Compound, Space group, Case, Theory, Remark, Result, measured
IGZO (InGaZnO4), "R3m, rhombohedral", "Pt(Zn), substitution level 1/4", PBE0, -, theoretical maximum gap around the Fermi energy 1.984 eV; theoretical E_gap (HOMO-LUMO) 1.984 eV, undoped InGaZnO4 (R-3m): band gap 3.5 eV (single crystal)
orthorhombic zinc silicon nitride, "Pna2_1, orthorhombic", "Bi(Zn), substitution level 1/8", HSE06, -, theoretical maximum gap around the Fermi energy 1.569 eV; theoretical E_gap (HOMO-LUMO) 1.200 eV; total spin magnetic moment of the cell 1 μB; maximum spin magnetic moment on a single atom 0.169 μB, -
Rb2PuCl6, "P-3m1, trigonal", "Bi(Pu), 16.7% Bi doping", B3LYP, doubtful, theoretical maximum gap around the Fermi energy 1.221 eV, -
tetragonal Na3SbS4, P-421c, "neutral Sb vacancy, 32-atom cell", HSE06, -, theoretical maximum gap around the Fermi energy 1.344 eV; theoretical E_gap (HOMO-LUMO) 1.344 eV; total spin magnetic moment of the cell 3 μB; maximum spin magnetic moment on a single atom 0.506 μB, -